DFT results

PbIn2O4 (space group Pnma); r²SCAN+rVV10; magnetic moment 0.00 μB per atom
Ga2Zn2DyLa (space group P3m1); PBEsol (remark: 4f moments left out); magnetic moment 0.00 μB per atom